Crystal & Space group & System & Theory & Remark & Result \\
\hline
Mo3Al8 & C2/m & substitutional vanadium on the Mo site (11-fold site), sublattice concentration 1/9 & r2SCAN+SOC & - & substitution energy E_sub 0.6 eV \\
AgVO3 & P1 & substitutional Ta on the vanadium site (Ta_V) (site 3 of 4), sublattice concentration 1/8 & DFT (LDA) & - & theoretical maximum bandgap in the neighbourhood of the Fermi energy 1.442 eV; theoretical energy gap between occupied and unoccupied states 1.442 eV \\
(10-10) PdAu3Cu2In3 surface & P-62m & d_slab = 13.2 Å & DFT-PBEsol & - & work function 4.8 eV \\
1T-SiTe2 & P-3m1 & Se substituting for Si, 5.56% Se & r2SCAN+D3(BJ) & doubtful: the k-mesh, or the interpolation on it, may be too coarse & DOS within ~0.4 eV of E_F 0.352 states/eV per atom \\
WMoS3Se & C2/m & two-dimensional (2D) nanosheet, 1L & HSEsol & doubtful & electron affinity χ 3.8 eV \\
(001) Au5Sn4 surface & I4/m & d_slab = 8.1 Å & DFT (r2SCAN) & doubtful & DOS within ~0.2 eV of E_F 0.392 states/eV per atom \\
NiAs-type SnCu & P6_3/mmc & substitutional Ag on the Sn site (AgSn), sublattice concentration 1/16 & DFT (r2SCAN) & - & DOS within ~0.4 eV of E_F 0.302 states/eV per atom \\
purple plague (AuAl2) & - & substitutional Na on the Al site (NaAl), sublattice concentration 1/32 & PET-OMat-S (machine-learned potential) & - & substitution energy E_sub 1.0 eV \\